Computed values

Formula & Symmetry & System & Theory & Formation energy with Fermi level in mid gap [eV] \\
\hline
BeZnSn$_2$As$_4$ & I$\bar{4}$ & Be vacancy, growth conditions most conducive to defect formation & r²SCAN with HSE06 band edges & 1.12 \\